First-principles data

## Sr$_{6}$YFeB$_{6}$O$_{18}$ in #148
r²SCAN+U results
average atomic basin volume of strontium from Bader analysis: 16.3 Å³
average atomic basin volume of yttrium from Bader analysis: 12.3 Å³
average atomic basin volume of iron from Bader analysis: 7.6 Å³
average atomic basin volume of boron from Bader analysis: 1.5 Å³
average atomic basin volume of oxygen from Bader analysis: 14.9 Å³

## rhombohedral GaFeF6 in R-3
r²SCAN+U results
average atomic basin volume of iron from Bader analysis: 7.2 Å³
average atomic basin volume of gallium from Bader analysis: 6.4 Å³
average atomic basin volume of fluorine from Bader analysis: 13.8 Å³

## potassium lithium plutonium oxide K$_{4}$LiPu$_{3}$O$_{8}$ in #12
r²SCAN+U results
average atomic basin volume of potassium from Bader analysis: 18.9 Å³
average atomic basin volume of lithium from Bader analysis: 4.1 Å³
average atomic basin volume of plutonium from Bader analysis: 17.2 Å³
average atomic basin volume of oxygen from Bader analysis: 16.4 Å³

## intermetallic Ti$_{2}$Rh$_{3}$Ir$_{3}$ in #6
r2SCAN results
average atomic basin volume of titanium from Bader analysis: 8.6 Å³
average atomic basin volume of rhodium from Bader analysis: 15.0 Å³
average atomic basin volume of iridium from Bader analysis: 17.1 Å³

## Hg$_{3}$SeS$_{2}$ in #36
r²SCAN+rVV10 results
average atomic basin volume of mercury from Bader analysis: 25.8 Å³
average atomic basin volume of selenium from Bader analysis: 30.3 Å³
average atomic basin volume of sulfur from Bader analysis: 26.2 Å³

## silver iridium fluoride AgIrF$_{6}$ in #12
r2SCAN results
average atomic basin volume of silver from Bader analysis: 18.9 Å³
average atomic basin volume of iridium from Bader analysis: 11.1 Å³
average atomic basin volume of fluorine from Bader analysis: 14.8 Å³

## DyAl in Pbcm
r2SCAN results
average atomic basin volume of dysprosium from Bader analysis: 19.9 Å³
average atomic basin volume of aluminum from Bader analysis: 26.4 Å³

## intermetallic Pd$_{3}$Pt$_{5}$ in #123
r2SCAN results
average atomic basin volume of palladium from Bader analysis: 13.9 Å³
average atomic basin volume of platinum from Bader analysis: 15.9 Å³

## calcium lead zinc chloride CaPbZnCl$_{6}$ in #163
r²SCAN+rVV10 results
average atomic basin volume of calcium from Bader analysis: 13.0 Å³
average atomic basin volume of lead from Bader analysis: 24.4 Å³
average atomic basin volume of zinc from Bader analysis: 10.3 Å³
average atomic basin volume of chlorine from Bader analysis: 31.2 Å³

## lutetium bromide LuBr$_{3}$ in #148
r²SCAN+rVV10 results
average atomic basin volume of lutetium from Bader analysis: 13.9 Å³
average atomic basin volume of bromine from Bader analysis: 38.3 Å³

## intermetallic IrPt$_{5}$ in #12
r2SCAN results
average atomic basin volume of iridium from Bader analysis: 14.7 Å³
average atomic basin volume of platinum from Bader analysis: 15.2 Å³

## Rb3CdB5O10 in P21/c
r2SCAN results
average atomic basin volume of rubidium from Bader analysis: 26.6 Å³
average atomic basin volume of cadmium from Bader analysis: 17.6 Å³
average atomic basin volume of boron from Bader analysis: 1.7 Å³
average atomic basin volume of oxygen from Bader analysis: 17.4 Å³

## C8H8O2 in P-1
r²SCAN+rVV10 results
average atomic basin volume of carbon from Bader analysis: 9.7 Å³
average atomic basin volume of hydrogen from Bader analysis: 6.1 Å³
average atomic basin volume of oxygen from Bader analysis: 16.4 Å³

## KNI in #14
r²SCAN+rVV10 results
average atomic basin volume of potassium from Bader analysis: 22.8 Å³
average atomic basin volume of nitrogen from Bader analysis: 18.3 Å³
average atomic basin volume of iodine from Bader analysis: 62.5 Å³

## AcP2 in Cc
r²SCAN+rVV10 results
average atomic basin volume of actinium from Bader analysis: 24.5 Å³
average atomic basin volume of phosphorus from Bader analysis: 25.5 Å³

## intermetallic Ba$_{14}$SrPd in #38
r2SCAN results
average atomic basin volume of barium from Bader analysis: 61.9 Å³
average atomic basin volume of strontium from Bader analysis: 71.4 Å³
average atomic basin volume of palladium from Bader analysis: 48.6 Å³

## intermetallic Y$_{2}$ScIr$_{2}$ in #12
r2SCAN results
average atomic basin volume of yttrium from Bader analysis: 16.3 Å³
average atomic basin volume of scandium from Bader analysis: 11.4 Å³
average atomic basin volume of iridium from Bader analysis: 32.7 Å³

## ScNbIr2Bi2 in Pmn21
r2SCAN results
average atomic basin volume of scandium from Bader analysis: 11.6 Å³
average atomic basin volume of niobium from Bader analysis: 15.6 Å³
average atomic basin volume of iridium from Bader analysis: 25.5 Å³
average atomic basin volume of bismuth from Bader analysis: 25.7 Å³

## Sc6MgAl3 in P21/m
r2SCAN results
average atomic basin volume of scandium from Bader analysis: 15.2 Å³
average atomic basin volume of magnesium from Bader analysis: 20.4 Å³
average atomic basin volume of aluminum from Bader analysis: 32.6 Å³

## terbium cobalt germanide Tb$_{2}$Co$_{3}$Ge$_{5}$ in #72
r2SCAN results
average atomic basin volume of terbium from Bader analysis: 16.2 Å³
average atomic basin volume of cobalt from Bader analysis: 13.8 Å³
average atomic basin volume of germanium from Bader analysis: 17.5 Å³

## intermetallic Ba$_{2}$Pd$_{2}$Sn in #71
r2SCAN results
average atomic basin volume of barium from Bader analysis: 27.8 Å³
average atomic basin volume of palladium from Bader analysis: 26.5 Å³
average atomic basin volume of tin from Bader analysis: 32.3 Å³

## intermetallic PtAu$_{2}$In$_{2}$Bi$_{2}$ in #12
r²SCAN+rVV10 results
average atomic basin volume of platinum from Bader analysis: 23.0 Å³
average atomic basin volume of gold from Bader analysis: 24.9 Å³
average atomic basin volume of indium from Bader analysis: 20.1 Å³
average atomic basin volume of bismuth from Bader analysis: 27.7 Å³

## yttrium aluminum silicide Y$_{3}$Al$_{2}$Si$_{4}$ in #12
r2SCAN results
average atomic basin volume of yttrium from Bader analysis: 16.1 Å³
average atomic basin volume of aluminum from Bader analysis: 11.8 Å³
average atomic basin volume of silicon from Bader analysis: 26.4 Å³

## cesium indium bromide Cs$_{3}$In$_{2}$Br$_{9}$ in #194
r²SCAN+rVV10 results
average atomic basin volume of cesium from Bader analysis: 38.6 Å³
average atomic basin volume of indium from Bader analysis: 15.2 Å³
average atomic basin volume of bromine from Bader analysis: 37.8 Å³